a-InGaZnO4 model prepared by cooling at 270 K/ps, Zn atom (bonded to 4 O; 3.36 Å from the defect) at an O vacancy holding one H (charge -1; as H on metal; the missing O was bonded to 2 In and 1 Ga; nearest metals Zn at 1.7 Å, In at 2.0 Å, In at 2.5 Å, Zn at 3.0 Å and Ga at 3.5 Å) | HSE06 on r2SCAN geometries (remark: such values missed their lab check; a learned potential made the glass; it may ionize in a larger cell; metals trap two of the electrons, and in HSE06 such forms are almost never as stable as charge +1) | quadrupole coupling C_Q of ⁶⁷Zn: 24.9 MHz